Computed values

- a-InGaZnO$_4$ (cooling rate 3 K/ps), Zn atom (bonded to 4 O; 3.85 Å from the defect) at an O vacancy holding one H (charge +1; as H on metal; the missing O was bonded to 1 In, 1 Ga and 2 Zn; nearest metals Zn at 1.8 Å, In at 2.2 Å, Zn at 2.3 Å, Zn at 3.0 Å and Ga at 3.1 Å): r²SCAN (remark: such values missed their lab check; a learned potential made the glass) quadrupole coupling C_Q of ⁶⁷Zn -12.7 MHz, field-gradient asymmetry η 0.49
- amorphous In-Zn oxide (In:Zn = 1:2), Zn atom (bonded to 4 O; 3.77 Å from the defect) at interstitial H (charge -1; as H on metal; nearest metals Zn at 1.6 Å, In at 2.3 Å, In at 2.5 Å, Zn at 2.8 Å and In at 3.1 Å): r²SCAN (remark: such values missed their lab check; a learned potential made the glass; the structure isn't a minimum in HSE06; usually not the lowest form at this charge; includes a lasting rearrangement of the glass) quadrupole coupling C_Q of ⁶⁷Zn -14.0 MHz, field-gradient asymmetry η 0.57
- amorphous indium gallium zinc oxide with an atomic ratio of In:Ga:Zn = 2:1:2, Zn atom (bonded to 5 O at 1.96 to 2.46 Å), quenched structure 3, no defects: r²SCAN with semicore states (remark: such values missed their lab check; a learned potential made the glass) quadrupole coupling C_Q of ⁶⁷Zn 18.9 MHz
- amorphous In-Ga-Zn oxide (In:Ga:Zn = 5:1:6), Zn atom (bonded to 4 O at 1.91 to 2.02 Å), defect-free, quenched sample 2: r²SCAN with semicore states (remark: such values missed their lab check; a learned potential made the glass) quadrupole coupling C_Q of ⁶⁷Zn 24.8 MHz
- amorphous In-Zn oxide (In:Zn = 1:1), Zn atom (bonded to 4 O and 1 H; to 4 O without the defect; 1.74 Å from the defect) at an O vacancy holding one H (charge -1; as H on metal; the missing O was bonded to 1 In and 3 Zn; nearest metals Zn at 1.8 Å, Zn at 2.1 Å, In at 2.2 Å, Zn at 2.4 Å and Zn at 3.3 Å): LAK on r²SCAN geometries (remark: such values missed their lab check; a learned potential made the glass; it may ionize in a larger cell; metals trap two of the electrons, and in HSE06 such forms are almost never as stable as charge +1) quadrupole coupling C_Q of ⁶⁷Zn 15.4 MHz
- amorphous indium gallium zinc oxide with an atomic ratio of In:Ga:Zn = 2:1:3, Zn atom (bonded to 3 O; to 4 O without the defect; 2.41 Å from the defect) at an O vacancy holding one H (charge +1; as H on metal; the missing O was bonded to 1 In, 1 Ga and 2 Zn; nearest metals Ga at 1.8 Å, Zn at 2.0 Å, Zn at 2.4 Å, In at 2.6 Å and Zn at 3.5 Å): HSE06 on r²SCAN geometries (remark: such values missed their lab check; a learned potential made the glass) quadrupole coupling C_Q of ⁶⁷Zn 53.3 MHz
- amorphous indium gallium zinc oxide with an atomic ratio of In:Ga:Zn = 1:1:2, Zn atom (bonded to 4 O; 3.87 Å from the defect) at an O vacancy holding one H (charge -1; as H on metal; the missing O was bonded to 2 In and 2 Zn; nearest metals Zn at 1.6 Å, In at 1.9 Å, Zn at 2.3 Å, In at 2.8 Å and Zn at 3.5 Å): HSE06 on r²SCAN geometries (remark: such values missed their lab check; a learned potential made the glass; metals trap two of the electrons, and in HSE06 such forms are almost never as stable as charge +1) quadrupole coupling C_Q of ⁶⁷Zn 21.5 MHz
- non-crystalline Ga-Zn oxide of metal composition Ga:Zn = 1:2, Zn atom (bonded to 4 O; 3.51 Å from the defect) at an O vacancy (charge +2; the missing O was bonded to 2 Ga and 2 Zn; nearest metals Ga at 2.1 Å, Zn at 2.4 Å, Zn at 2.8 Å, Ga at 3.0 Å and Zn at 3.4 Å): HSE06 on r²SCAN geometries (remark: such values missed their lab check; a learned potential made the glass; includes a lasting rearrangement of the glass) quadrupole coupling C_Q of ⁶⁷Zn 20.9 MHz
- non-crystalline Ga-Zn oxide of metal composition Ga:Zn = 1:1, Zn atom (bonded to 5 O; to 4 O without the defect; 2.50 Å from the defect) at interstitial H (charge -1; as a hydroxyl; nearest metals Ga at 2.3 Å, Zn at 2.5 Å, Zn at 2.8 Å, Zn at 2.9 Å and Zn at 3.0 Å): r²SCAN (remark: such values missed their lab check; a learned potential made the glass; metals trap two of the electrons, and in HSE06 such forms are almost never as stable as charge +1; includes a lasting rearrangement of the glass) quadrupole coupling C_Q of ⁶⁷Zn -10.9 MHz, field-gradient asymmetry η 0.82
- amorphous indium gallium zinc oxide with an atomic ratio of In:Ga:Zn = 2:1:1, Zn atom (bonded to 4 O at 1.95 to 2.03 Å), quenched structure 4, no defects: LAK on r²SCAN geometries (remark: such values missed their lab check; a learned potential made the glass) quadrupole coupling C_Q of ⁶⁷Zn -19.7 MHz
- non-crystalline In-Zn oxide of metal composition In:Zn = 1:5, Zn atom (bonded to 4 O; 2.82 Å from the defect) at an O vacancy (charge 0; the missing O was bonded to 4 Zn; nearest metals Zn at 1.7 Å, Zn at 1.9 Å, Zn at 2.1 Å, Zn at 2.8 Å and Zn at 2.9 Å): LAK on r²SCAN geometries (remark: such values missed their lab check; a learned potential made the glass; it may ionize in a larger cell) quadrupole coupling C_Q of ⁶⁷Zn 32.5 MHz
- non-crystalline In-Zn oxide of metal composition In:Zn = 1:3, Zn atom (bonded to 4 O at 1.92 to 2.13 Å), quenched structure 1, no defects: r²SCAN (remark: such values missed their lab check; a learned potential made the glass; the sign means little, as η is near 1) quadrupole coupling C_Q of ⁶⁷Zn 33.9 MHz, field-gradient asymmetry η 0.95
- amorphous In-Ga-Zn oxide (In:Ga:Zn = 1:3:2), Zn atom (bonded to 4 O; 2.93 Å from the defect) at interstitial H (charge +1; as a hydroxyl; nearest metals Ga at 2.4 Å, Zn at 2.5 Å, Zn at 2.8 Å, Zn at 2.9 Å and Zn at 2.9 Å): LAK on r²SCAN geometries (remark: such values missed their lab check; a learned potential made the glass) quadrupole coupling C_Q of ⁶⁷Zn -18.0 MHz
- non-crystalline Ga-Zn oxide of metal composition Ga:Zn = 1:5, Zn atom (bonded to 4 O; 3.92 Å from the defect) at an O vacancy holding one H (charge +1; as H on metal; the missing O was bonded to 1 Ga and 2 Zn; nearest metals Ga at 1.9 Å, Zn at 2.0 Å, Zn at 2.6 Å, Zn at 2.8 Å and Zn at 2.9 Å): LAK on r²SCAN geometries (remark: such values missed their lab check; a learned potential made the glass; includes a lasting rearrangement of the glass) quadrupole coupling C_Q of ⁶⁷Zn -9.7 MHz
- amorphous indium gallium zinc oxide with an atomic ratio of In:Ga:Zn = 1:2:1, Zn atom (bonded to 5 O; to 4 O without the defect; 3.38 Å from the defect) at interstitial H (charge -1; as H on metal; nearest metals Ga at 1.7 Å, In at 2.1 Å, In at 2.4 Å, Zn at 2.8 Å and In at 3.0 Å): LAK on r²SCAN geometries (remark: such values missed their lab check; a learned potential made the glass; usually not the lowest form at this charge; includes a lasting rearrangement of the glass; the sign means little, as η is near 1) quadrupole coupling C_Q of ⁶⁷Zn 24.6 MHz
- amorphous indium gallium zinc oxide with an atomic ratio of In:Ga:Zn = 3:1:2, Zn atom (bonded to 5 O at 1.94 to 2.48 Å), quenched structure 4, no defects: LAK on r²SCAN geometries (remark: such values missed their lab check; a learned potential made the glass) quadrupole coupling C_Q of ⁶⁷Zn -24.7 MHz
- amorphous indium gallium zinc oxide with an atomic ratio of In:Ga:Zn = 1:1:4, Zn atom (bonded to 4 O; 2.27 Å from the defect) at an O vacancy (charge +2; the missing O was bonded to 1 In, 1 Ga and 1 Zn; nearest metals Ga at 1.9 Å, In at 2.1 Å, Zn at 2.3 Å, Zn at 3.2 Å and Zn at 3.3 Å): r²SCAN (remark: such values missed their lab check; a learned potential made the glass; includes a lasting rearrangement of the glass) quadrupole coupling C_Q of ⁶⁷Zn 17.3 MHz, field-gradient asymmetry η 0.60
- amorphous indium gallium zinc oxide with an atomic ratio of In:Ga:Zn = 3:1:1, Zn atom (bonded to 4 O; 2.78 Å from the defect) (the higher in coupling of 2 such) at an O vacancy holding two H (charge 0; as two H on metals; the missing O was bonded to 1 In and 3 Zn; nearest metals Zn at 1.9 Å, Zn at 2.1 Å, In at 2.1 Å, Zn at 2.8 Å and Zn at 3.3 Å): LAK on r²SCAN geometries (remark: such values missed their lab check; a learned potential made the glass) quadrupole coupling C_Q of ⁶⁷Zn 27.4 MHz